Simulation summary

Formula	System	Theory	Remark	Decadic logarithm of the uptake rate ratio r(W(110))/r(Si3N4) at 150 °C	Decadic logarithm of the uptake rate ratio r(W(110))/r(Si3N4) at 250 °C	Decadic logarithm of the uptake rate ratio r(W(110))/r(Si3N4) at 350 °C
bare W(110) surface versus an amorphous Si3N4 surface with 4.3 NH2 per nm² and 4.3 NH per nm²	initial uptake of tetrakis(dimethylamido)hafnium after the inhibitor hexamethyldisilazane (100 Pa; a layer with a one-molecule gap in each cell wherever it stays), precursor supplied at 10 Pa	transition-state theory on rev-vdW-DF2//r2SCAN+rVV10 (no better than guessing on published processes)	this method missed its lab check on sticking probabilities; first steps on ideal surfaces, not a film's selectivity; one patch of a glass that a learned potential made; the slab has a lower form; this approach missed its lab check on selectivity	3.1	2.7	2.2